According to r²SCAN+rVV10, Cs2RaI4 [C2/m] has a Bader partial charge averaged over Cs sites of 0.82 e, a Bader partial charge averaged over Ra sites of 1.53 e and a Bader partial charge averaged over I sites of -0.80 e.

At the r²SCAN level, Rb3LaF6 [C2/m] shows a Bader partial charge averaged over Rb sites of 0.91 e, a Bader partial charge averaged over La sites of 2.31 e and a Bader partial charge averaged over F sites of -0.84 e.

According to r²SCAN+rVV10, Ba3GaAs3 [Pnma] has a Bader partial charge averaged over Ba sites of 1.32 e, a Bader partial charge averaged over Ga sites of 0.50 e and a Bader partial charge averaged over As sites of -1.49 e.

According to r²SCAN, Ti4ZnInC2 [P-6m2] has a Bader partial charge averaged over Ti sites of 1.48 e, a Bader partial charge averaged over Zn sites of -0.89 e, a Bader partial charge averaged over In sites of -0.83 e and a Bader partial charge averaged over C sites of -2.11 e.

At the r²SCAN+rVV10 level, Cu2UI8 [C2/m] shows a Bader partial charge averaged over Cu sites of 0.39 e, a Bader partial charge averaged over U sites of 1.93 e and a Bader partial charge averaged over I sites of -0.34 e.

According to r²SCAN+rVV10, Cs2AuCl5 [I4mm] has a Bader partial charge averaged over Cs sites of 0.88 e, a Bader partial charge averaged over Au sites of 0.79 e and a Bader partial charge averaged over Cl sites of -0.51 e.

According to r²SCAN, La2Co2Br [P-6m2] has a Bader partial charge averaged over La sites of 1.35 e, a Bader partial charge averaged over Co sites of -0.92 e and a Bader partial charge averaged over Br sites of -0.86 e.

According to r²SCAN, Ba3(CN2)2 [Immm] has a Bader partial charge averaged over Ba sites of 1.21 e, a Bader partial charge averaged over C sites of 1.40 e and a Bader partial charge averaged over N sites of -1.61 e.

According to r²SCAN+rVV10, Rb2La2PaSe6 [C2/m] has a Bader partial charge averaged over Rb sites of 0.81 e, a Bader partial charge averaged over La sites of 1.85 e, a Bader partial charge averaged over Pa sites of 2.12 e and a Bader partial charge averaged over Se sites of -1.24 e.

According to r²SCAN, MnPd3Pt2 [Cmmm] has a Bader partial charge averaged over Mn sites of 1.05 e, a Bader partial charge averaged over Pd sites of -0.09 e and a Bader partial charge averaged over Pt sites of -0.38 e.

According to r²SCAN, LaRh12B6 [R-3m] has a Bader partial charge averaged over La sites of 1.75 e, a Bader partial charge averaged over Rh sites of -0.16 e and a Bader partial charge averaged over B sites of 0.02 e.

According to r²SCAN+rVV10, Y4ZnTe3 [Cmmm] has a Bader partial charge averaged over Y sites of 1.64 e, a Bader partial charge averaged over Zn sites of -2.04 e and a Bader partial charge averaged over Te sites of -1.50 e.

At the r²SCAN level, Y2ScRh3 [P4/mmm] shows a Bader partial charge averaged over Y sites of 1.60 e, a Bader partial charge averaged over Sc sites of 1.59 e and a Bader partial charge averaged over Rh sites of -1.59 e.

At the r²SCAN level, U2SnN2 [I4/mmm] shows a Bader partial charge averaged over U sites of 2.03 e, a Bader partial charge averaged over Sn sites of -1.01 e and a Bader partial charge averaged over N sites of -1.53 e.

At the r²SCAN level, Mg2InSn2 [P4/mbm] shows a Bader partial charge averaged over Mg sites of 1.50 e, a Bader partial charge averaged over In sites of 0.08 e and a Bader partial charge averaged over Sn sites of -1.54 e.

At the r²SCAN level, Hf3V8Sn [P3m1] shows a Bader partial charge averaged over Hf sites of 1.03 e, a Bader partial charge averaged over V sites of -0.27 e and a Bader partial charge averaged over Sn sites of -0.90 e.

According to r²SCAN+rVV10, Ba4RhCu [P2/m] has a Bader partial charge averaged over Ba sites of 0.78 e, a Bader partial charge averaged over Rh sites of -1.81 e and a Bader partial charge averaged over Cu sites of -1.28 e.

At the r²SCAN level, Ca2Au5Ga3 [Cmc21] shows a Bader partial charge averaged over Ca sites of 1.43 e, a Bader partial charge averaged over Au sites of -0.82 e and a Bader partial charge averaged over Ga sites of 0.40 e.

At the r²SCAN level, Ba8In6O17 [C2/m] shows a Bader partial charge averaged over Ba sites of 1.54 e, a Bader partial charge averaged over In sites of 1.82 e and a Bader partial charge averaged over O sites of -1.37 e.

At the r²SCAN level, La9In3C2 [P-3m1] shows a Bader partial charge averaged over La sites of 1.09 e, a Bader partial charge averaged over In sites of -1.92 e and a Bader partial charge averaged over C sites of -1.97 e.

According to r²SCAN+rVV10, Li2ZrCl6 [P-31c] has a Bader partial charge averaged over Li sites of 0.91 e, a Bader partial charge averaged over Zr sites of 2.46 e and a Bader partial charge averaged over Cl sites of -0.71 e.

At the r²SCAN level, CsSbTeO6 [P312] shows a Bader partial charge averaged over Cs sites of 0.93 e, a Bader partial charge averaged over Sb sites of 3.03 e, a Bader partial charge averaged over Te sites of 3.38 e and a Bader partial charge averaged over O sites of -1.22 e.

According to r²SCAN, YAg5 [C2/m] has a Bader partial charge averaged over Y sites of 1.72 e and a Bader partial charge averaged over Ag sites of -0.34 e.

At the r²SCAN level, PrBi2O4Cl [P4/mmm] shows a Bader partial charge averaged over Pr sites of 2.26 e, a Bader partial charge averaged over Bi sites of 1.89 e, a Bader partial charge averaged over O sites of -1.32 e and a Bader partial charge averaged over Cl sites of -0.78 e.